First-principles data

Co(acac)3 adsorbed on Co/Si-terminated CoSi(100) precovered with 10.2 H per nm², 1.56 nm² cell, acac: acetylacetonate by rev-vdW-DF2 (remark: this method missed its lab check on clean surfaces; it binds differently on the clean surface) => change in E_ads with respect to the pristine surface (positive = less strongly bound) 1.46 eV
(110) face of zinc-blende ZnS covered with one H2S per outermost zinc atom, with one in three molecules dissociated into SH and H, band of the bend of SH bonded to Si and Zn (mixed with the rock of CH3 bonded to Si; the higher in wavenumber of 2 such; one mode per cell) at the reacting site after the step S-H* + SiMe3(NMe2) → S-SiMe3* + HNMe2, cell covering 1.2 square nanometres by PBEsol (remark: the product may have lower forms) => harmonic frequency 647 1/cm
amorphous In-Ga-Zn oxide (In:Ga:Zn = 3:1:1), In atom (bonded to 5 O; 3.93 Å from the defect) at an O vacancy (charge 0; the missing O was bonded to 1 In and 2 Ga; nearest metals In at 1.4 Å, Ga at 1.8 Å, Ga at 2.3 Å, In at 3.5 Å and In at 3.5 Å) by HSE06 on r2SCAN geometries (remark: such values missed their lab check, which had only other elements; a learned potential made the glass; it may ionize in a larger cell) => ¹¹⁵In quadrupole coupling C_Q (eQV_zz/h) 71 MHz
amorphous SiO2 surface bearing 4.1 OH per square nanometer, etch step (*O)SiF3 + HCl(g) + NH3(g) → *OH + NH3(g) + SiClF3(g) (HCl breaking the last Si-O back bond, with NH3 as the proton's relay; once the site has reacted with 2 HF), at the Si atom initially coordinated to three F at 1.56, 1.57 and 1.57 Å and one O at 1.60 Å, breaking the 1.60 Å bond, 1.45 nm² supercell by HSE06-D3(BJ)//r2SCAN+rVV10 with a ωB97M-V cluster correction (remark: r2SCAN+rVV10 missed its lab check on barriers; a barrierless path may exist; a higher saddle may lie on the way; one patch of a glass that a learned potential made; one site of one small amorphous model; the product is barely a minimum; the saddle covers only a later part of the step; the saddle covers only part of the step; the surface is metastable, as it has a lower form) => ΔE‡_rev (adsorbed products → TS) 0.00 eV
adsorbate-free Rh(111), band of the skeletal bend at C bonded to Co, O and three Rh (mixed with the antisymmetric Co-C stretch of CH bonded to two C and Co; antisymmetric Rh-C stretch of C bonded to Co, O and three Rh; one mode per cell) at the reacting site after the step CoCp(CO)2 → Co(C5H5)(CO)* + CO*, cell covering 1.0 square nanometres by rev-vdW-DF2 (remark: not checked against measurements; the product may have lower forms) => surface-normal component of the infrared intensity per cell 0.0 km/mol
protolytic elimination of CH3OH from Si(OCH3)4 + CH3CH2OH to form Si(OCH2CH3)(OCH3)3 in the gas phase by ωB97M-V//ωB97X-D3(BJ) (remark: this method missed its lab check on activation energies) => ΔH‡(298 K) relative to separated reactants on the singlet surface 77.8 kJ/mol
amorphous In-Ga-Zn oxide (In:Ga:Zn = 2:1:3), O atom (neighbours Ga at 1.99 Å (which has 5 O), Zn at 2.03 Å (4 O), Zn at 2.03 Å (4 O), In at 2.22 Å (5 O); 2.44 Å from the defect) at an O vacancy holding one H (charge +1; as H on metal; the missing O was bonded to 3 In and 1 Zn; nearest metals In at 2.0 Å, In at 2.1 Å, Zn at 2.5 Å, In at 2.6 Å and Zn at 3.2 Å) by HSE06 ΔSCF on r2SCAN geometries (remark: not checked against measurements; a learned potential made the glass; without the cell's charged background, about 0.2 eV higher per unit of positive charge) => O 1s core-level shift (CLS) from the mean O binding energy in the pristine film 0.02 eV
AlN(0001) surface with three F atoms per four surface Al atoms, surface Al atom (bonded to F and 3 N; 1.7 Å below the adsorbate-free surface's top heavy atom) beside intact adsorbed EtSH, θ = 1.00 nm⁻² by PBEsol ΔSCF on r2SCAN+rVV10 geometries (remark: its lab check passed, but had no case like this; the slab has an unscreened polarization field; the slab's own field lowers the top's lines by roughly 0.55 eV against the substrate's; its calibration, in a metal, may not carry over; a bond of the surface opens) => Al 2p3/2 core-level binding energy (CLBE, from the surface's pre-adsorption vacuum level, aligned to one measured peak) 79.48 eV
hexagonal TiB2 (P6/mmm), Cl diffusing interstitially by r2SCAN (remark: not checked against measurements; the barrier for three-dimensional diffusion is at rougher settings; one hop wasn't confirmed by a DFT saddle, so a barrier may be higher) => migration barrier for 3D diffusion without ZPE correction 2.14 eV, activation barrier for 3D migration including zero-point vibrational energy 2.13 eV
the reaction CH* → C* + H* on Si-terminated tetragonal WSi2(112) precovered with 4.8 Cl per nm², 1.24 nm² cell by harmonic transition-state theory on rev-vdW-DF2 (remark: this method missed its lab check on clean surfaces' barriers; the surface itself rearranges) => log10 k_f(200 °C) in s⁻¹ -4.8, log10 k_f(300 °C) in s⁻¹ -1.6, log10 k_f(400 °C) in s⁻¹ 0.7, log10 of the site-normalized backward rate constant in s⁻¹ at unit coverages, 300 °C 8.0
interstitial Ga in amorphous Ti47N33O20, inserted into the largest voids, then relaxed, average over sites by r2SCAN (remark: a learned potential made the glass) => Q_B(Ga) at the TS of the lowest-E_a hop 0.05 e, Ga Bader volume in the transition state for the lowest-barrier migration hop 17.4 Å^3, Ga magmom at the transition state of the easiest hop 0 μ_B, d_NN(Ga) at the saddle point of the lowest-barrier hop 2.04 Å
Zn-decorated (0001) Σ7 twist GB in HCP Ru, substitutional at Ru site, 0.75 solute atoms/nm² by LAK + Landauer transport (remark: the same calculation in r2SCAN missed its lab check on pure metals' clean boundaries; may not be converged) => solute contribution to the specific grain boundary resistance 0.048 fΩ m², RA 0.681 fΩ m², 1 − T̄ (T̄ = mean electron transmission probability) 53.5 %, Landauer conductance per unit area 0.7865 ×10¹⁵ S/m²
CO2* → CO* + O* step on a θ-CuAl2(101) slab with mixed Al/Cu termination by RPBE//rev-vdW-DF2 (remark: not checked against measurements) => reaction energy with each species adsorbed separately -0.48 eV
rutile SnO2 (P4_2/mnm), (Nb_Sn–In_Sn) defect complex, charge-state-specific ground-state geometry by HSEsol (remark: the supercell may bias an open shell's anisotropy; not checked against measurements) => slope of defect formation energy vs. (001) biaxial tensile strain, charge state +1, Fermi level at VBM -51 meV/%, strain sensitivity of the charged-state formation energy at the VBM, q = +1, uniaxial tensile stress along [100], signed per unit tensile strain -10 meV/%
amorphous In-Zn oxide (In:Zn = 1:2), O atom (bonded to 2 In and 2 Zn; 2.86 Å from the defect) at an O vacancy holding two H (charge 0; as two H on metals; the missing O was bonded to 1 In and 3 Zn; nearest metals Zn at 1.9 Å, Zn at 2.0 Å, In at 2.1 Å, Zn at 2.7 Å and Zn at 2.9 Å) by r2SCAN (remark: such values missed their lab check; a learned potential made the glass) => ¹⁷O C_Q 2.07 MHz, quadrupolar asymmetry 0.29
ZrO2 (Pca2₁), (101) film, biaxial strain ε = -1%, uniform switching, tetragonal pathway by r2SCAN+rVV10 (remark: this method missed its lab check; real films switch at far lower fields) => theoretical intrinsic coercivity from the steepest slope of the polarization-reversal path, forward 11.0 MV/cm, intrinsic coercive field from the maximum slope of the switching path, backward 11.0 MV/cm
reaction tmm* → CH2C(CH)CH2* + H* on Al/Ru-terminated RuAl(110), tmm: trimethylenemethane by rev-vdW-DF2 (remark: this method missed its lab check) => activation energy (E_a) relative to the adsorbed reactant state 0.51 eV
beta-SiC, Si_i, spin magnetic moments of 0 and 1 μB in charge states +4 and +3, respectively by HISS (remark: such barriers missed their lab check, and real ones can be far lower) => Marcus electron-capture barrier, q = +4 0.81 eV
tetragonal IrO2 (P4_2/mnm), Pd_Ir by PBEsol on r2SCAN geometries (remark: not checked against measurements) => heat of solution of palladium (references: bulk Pd and bulk Ir) 1.31 eV
Hf(MeCp)2Me(OMe) adsorbed on bare β-Mo2N(001), coverage 0.69 per nm², intact by rev-vdW-DF2 (remark: the same calculation in r2SCAN+rVV10 missed its lab check; partly dissociated, with a bond stretched by over 18%; the surface is metastable, as it has a lower form) => adsorption energy (negative if bound) -2.58 eV
protolytic elimination of CH4 from SiH(CH3)(OH)2 + H2O to form SiH(OH)3 in the gas phase by r2SCAN-D4//ωB97X-D3(BJ) (remark: the same calculation in ωB97M-V missed its lab check on activation energies) => ΔH‡(298 K) relative to separated reactants on the singlet surface 132.8 kJ/mol
amorphous In-Ga-Zn oxide (In:Ga:Zn = 5:1:3), Zn atom (bonded to 3 O; 3.88 Å from the defect) at an O vacancy holding one H (charge -1; as H on metal; the missing O was bonded to 2 In, 1 Ga and 1 Zn; nearest metals Ga at 1.8 Å, In at 2.1 Å, In at 2.2 Å, Zn at 2.2 Å and In at 3.5 Å) by r2SCAN (remark: not checked against measurements; a learned potential made the glass; it may ionize in a larger cell; metals trap two of the electrons, and in HSE06 such forms are almost never as stable as charge +1; without the cell's charged background, about 0.2 eV higher per unit of positive charge; with the core hole its sign may differ) => initial-state contribution to the Zn 1s binding energy shift from the average over Zn atoms in the defect-free film 1.01 eV, defect-induced initial-state shift in the Zn 1s binding energy of the same atom 0.05 eV
gaseous GaMe2(OPh), name: dimethyl(phenoxo)gallium by G0W0@ωB97X-D3(BJ)//ωB97X-D3(BJ) (remark: not checked against measurements) => electron binding energy of occupied level 14, numbered downward from the highest with degenerate levels taken together 16.0 eV, electron binding energy of occupied level 15, numbered downward from the highest with degenerate levels taken together 17.0 eV, electron binding energy of occupied level 16, numbered downward from the highest with degenerate levels taken together 19.0 eV, electron binding energy of occupied level 17, numbered downward from the highest with degenerate levels taken together 19.6 eV, electron binding energy of occupied level 18, numbered downward from the highest with degenerate levels taken together 22.1 eV, electron binding energy of occupied level 19, numbered downward from the highest with degenerate levels taken together 22.3 eV
anatase TiO2(001) hydroxylated to 4.7 terminal OH groups/nm², surface O atom (bonded to 2 Ti, and to Ti of the adsorbate; 0.8 Å below the adsorbate-free surface's top heavy atom) beside intact adsorbed TiCl4, θ = 0.78 nm⁻² by PBEsol ΔSCF on r2SCAN+rVV10 geometries (remark: its lab check passed, but had no case like this; the real surface's full reconstruction is left out; a bond of the surface opens) => O 1s core-level binding energy (CLBE, from the surface's pre-adsorption vacuum level, aligned to one measured peak) 536.28 eV, O 1s binding energy shift relative to the substrate peak 0.60 eV
decomposition of surface-bound MoO2Cl2 to surface-bound MoOCl2 and O on Mo(321) with 5.4 coadsorbed Si atoms per nm², 1.11 nm² of surface per periodic cell by harmonic transition-state theory on r2SCAN+rVV10//rev-vdW-DF2 (remark: the same calculation in rev-vdW-DF2 missed its lab check on clean surfaces' barriers; may be too fast, as any rise to the separated fragments isn't counted) => log₁₀ of the surface reaction probability per collision from the gas phase at 300 °C 0.0
Al3Ti (I4/mmm), added Ti atom, having taken the site of one Al, which it pushed off, D022 structure by r2SCAN + dilute-defect thermodynamics (remark: not checked against measurements; a host atom left its site as it relaxed; may not be converged with the cell's size) => effective defect formation energy in the stoichiometric compound at low temperature 4.21 eV
ferroelectric orthorhombic HfO2, (H_i–N_O) defect complex, charge +1, spin 1/2, on the O site with 3 Hf at a mean 2.10 Å, about C1 symmetry, nucleus: N with 1 H at 1.02 Å and 3 Hf at 2.13 to 2.49 Å, part of the defect and with the most spin by PBEsol on HSE06 geometries (remark: this charge is never the stable one; the electron may be partly the host's own) => isotropic part of the nitrogen-14 hyperfine tensor 12.4 MHz, nitrogen-14 anisotropic hyperfine parameter (A∥ − a)/2 26.3 MHz, Voronoi atomic spin population ρ 0.512 electrons
o-phase Hf0.5Zr0.5O2(100) on an amorphous SiO2 layer, O atom (bonded to 1 H at 0.96 Å, 2 Hf at 2.21 to 2.37 Å and 1 Zr at 2.29 Å; bonded to the added H; 4.5 Å into the orthorhombic Hf0.5Zr0.5O2 from the interface) at interstitial H (charge +1; 3.9 Å into the orthorhombic Hf0.5Zr0.5O2 from the interface) in a stack by HSE06 (remark: one small model of the interface; the alloy is an ordered stand-in) => ground-state O partial charge from intrinsic atomic orbitals -0.75 e
hydroxylated (111) surface of bixbyite-type In2O3 with a bridging OH coverage of 3.4 nm⁻², C atom (in C4H10Ga; bonded to 2 H, C and Ga; C-C 1.53 Å, C-Ga 1.97 Å) of the adsorbed product of the step O-H* + GaEt3 → O-GaEt2* + C2H6, θ = 0.56 nm⁻² by r2SCAN on r2SCAN+rVV10 geometries (remark: the product may have lower forms) => ground-state Bader charge of C -0.40 e, Bader atomic charge q(C) in the core-hole final state, hole charge counted -1.17 e, core-hole-induced increase in the adsorbate's Bader electron count (overestimates CT) 0.15
insertion reaction RuOF4 + SiF2 → RuO(SiF3)F3 in the gas phase by CCSD(T)//ωB97X-D3(BJ) (remark: the same calculation in ωB97M-V missed its lab check on transition metals' reaction enthalpies; a species has a lower, rearranged form) => Δ_rH(298 K) -366.2 kJ/mol
SiH2Cl2* dissociation to SiHCl2* + H* on the (100) face of Ni-terminated δ-Ni2Si, axes chosen so that b < a < c, carrying 5.7 Cl per nm², 1.05 nm² of surface per periodic cell by harmonic transition-state theory on r2SCAN+rVV10//rev-vdW-DF2 (remark: the same calculation in rev-vdW-DF2 missed its lab check on clean surfaces' barriers; the layer rearranges into a higher form than its reference, and a lower one may exist) => log10 k_f(200 °C) in s⁻¹ 9.4, log10 k_f(300 °C) in s⁻¹ 10.1, log10 k_f(400 °C) in s⁻¹ 10.6, log10 of the site-normalized backward rate constant in s⁻¹ at unit coverages, 300 °C 7.6
monoclinic Ga2O3, Re_Ga, gallium site having 6 oxygen neighbours, mean distance 2.00 Å, excess of spin-up over spin-down worth 2 μB at charge +2 and 3 μB at charge +1 by DD-r2SCAN => (2+/1+) double donor level above the valence band 2.24 eV, (2+/1+) double donor level below the conduction band 3.30 eV